PET-MAD-S 1.6 (machine-learned potential) gives Be1 P4 Si2 Zn1 (#82) (remark: without LO-TO splitting) a highest phonon wavenumber at q = 0 (without LO–TO splitting) of 557 cm^-1.
GGA-PBEsol gives Ca1 O8 Ti1 V2 (#119) (remark: without LO-TO splitting) a highest phonon wavenumber at q = 0 (without LO–TO splitting) of 919 cm^-1.
GGA-PBEsol predicts that LiC2HO2 (P-1) (+3% uniaxial strain along [100]) has a strain energy Es of 0.908 meV per atom and an applied uniaxial stress (σ > 0 for tension) of 1.008 GPa.
DFT-LDA predicts that Hf1 S8 Zr3 (#6) has a harmonic mean of the directional hole effective masses of 0.760 m₀.
r²SCAN gives F6 Sc1 Tl1 (#148) (under an applied pressure of 10 GPa) a volume of 12.3 Å^3/atom.
MS-PBEl predicts that YHBr2 (P63/mmc) (remark: doubtful: it includes the strain energy of another functional's geometry) has a ΔHf of -1.58 eV/atom.
MACE-MPA-0 (machine-learned potential) gives In1 O8 Sc3 Zn2 (#166) an incompressibility of 149 GPa.
r2SCAN+rVV10 gives V2C (R-3m) (on the lattice of Mo2C) a D(E) averaged from about 0.2 eV below to about 0.2 eV above EF of 0.993 states/eV per atom and an average vF of 1.908 10⁵ m/s.
GGA-PBEsol predicts that C5 Mo1 Si3 Ta1 (#160) (remark: without LO-TO splitting) has a highest phonon wavenumber at q = 0 (without LO–TO splitting) of 820 cm^-1.
HSE gives Ga5 N2 P2 Sb1 (#160) a volume of 18.0 Å^3/atom.
TASK gives O4 Ti1 Zn2 (#74) a calculated smallest direct gap of 2.396 eV. In experiments on O4 Ti1 Zn2 (cubic inverse spinel, Fd-3m), the optical gap is 3.56 eV (direct Tauc plot, phase assigned within multiphase powder, diffuse reflectance Tauc plot).
SevenNet-l3i5 (machine-learned potential) gives Ge1 Sc2 Se1 (#166) ([0001]–[1-100] shear strain: +3.38%) (remark: without LO-TO splitting) a highest phonon wavenumber at q = 0 (without LO–TO splitting) of 200 cm^-1.
HSE12s gives Pt1 S2 Sn1 Te2 (#10) a calculated band gap Eg of 0.62 eV.
HSE predicts that AgLaYAl (F-43m) has an incompressibility of 58 GPa.
r²SCAN predicts that δ′-Ti2N has an a of 4.129 Å, a unit-cell parameter c of 8.853 Å, a calculated density of 4.830 g/cm3, a mean NN distance of 2.047 Å, a minimum distance from N to its nearest neighbors of 2.047 Å and a longest center-to-vertex distance in the N coordination polyhedron of 2.071 Å. As measured, Ti2N (I41/amd) has a = 4.198, c = 8.591 Å (delta', ThSi2 type, 298 K, composition about 38 at.% N). As measured, Ti2N (P42/mnm) has a density of 4.91 g/cm³ (X-ray density).
r²SCAN gives Bi1 O3 Sb1 (#33) (+1.5% [100] uniaxial strain) a strain energy Es of 0.906 meV per atom and an applied uniaxial stress (σ > 0 for tension) of 1.098 GPa.